Calculated properties

Task: estimate the r²SCAN+U result for a (100)-oriented surface of Ni$_{7}$O$_{8}$ in Fm$\bar{3}$m (on: anion).
Answer: ΔE_H* (anion site) -1.70 eV

Q: What does r2SCAN give for the (01-12) surface of CoV(BO3)2 in R-3 (on: anion)?
A: The ΔE_H* (anion site) is -0.69 eV.

Q: What does r2SCAN give for a (11$\bar{2}$0)-oriented surface of LuBiMg$_{2}$O$_{6}$ in R3 (on: anion)?
A: The ΔE_H* (anion site) is -2.58 eV.

Q: What does r²SCAN+U give for a (110)-oriented surface of CaMoO$_{3}$ in Pnma?
A: The ΔE_H* (anion site) is -0.34 eV.

Q: What does r²SCAN+U with 1 eV on Fe give for the (001) surface of Li4Ca2FeSiO8 in P-42m (on: anion, u: Fe 1)?
A: The ΔE_H* (anion site) is -1.57 eV.

Task: estimate the r2SCAN result for a (010)-oriented surface of Cr$_{2}$ZrO$_{8}$ in Pmn2$_{1}$ (on: anion).
Answer: ΔE_H* (anion site) -0.80 eV

Task: estimate the r2SCAN result for a (0001)-oriented surface of Ca$_{10}$AgO$_{2}$(PO$_{4}$)$_{6}$ in P$\bar{3}$ (on: anion).
Answer: ΔE_H* (anion site) -1.90 eV

Q: What does r2SCAN give for a (11$\bar{1}$)-oriented surface of LuBiO$_{4}$ in P2/c (on: anion)?
A: The ΔE_H* (anion site) is -2.34 eV.

Q: What does r²SCAN+U give for a (100)-oriented surface of PbMo$_{3}$O$_{6}$(PO$_{4}$)$_{2}$ in P2$_{1}$/m?
A: The ΔE_H* (anion site) is -0.63 eV.

Task: estimate the r²SCAN+U result for a (110)-oriented surface of Sr$_{2}$FeAlO$_{5}$ in Ima2 (on: anion).
Answer: ΔE_H* (anion site) -1.94 eV

Task: estimate the r²SCAN+U result for a (110)-oriented surface of MnTi$_{2}$O$_{6}$ in P4$_{2}$/mnm (on: anion).
Answer: ΔE_H* (anion site) -2.65 eV

Q: What does r²SCAN+U give for a (111)-oriented surface of B-V$_{2}$O$_{5}$ in C2/c (on: anion)?
A: The ΔE_H* (anion site) is -1.25 eV.

Q: What does r2SCAN give for a (103)-oriented surface of T′-phase Nd$_{2}$CuO$_{4}$ (on: anion)?
A: The ΔE_H* (anion site) is -1.79 eV.

Task: estimate the r2SCAN result for the (010) surface of CoSc9Ga2Ta3Nb9O48 in P2.
Answer: ΔE_H* (anion site) -2.69 eV

Task: estimate the r2SCAN result for the (101) surface of Ag6SiO4(SO4) in I41/amd.
Answer: ΔE_H* (anion site) -0.48 eV

Q: What does r2SCAN give for the (11-1) surface of Ba2SrMoO6 in P21/c?
A: The ΔE_H* (anion site) is -0.34 eV.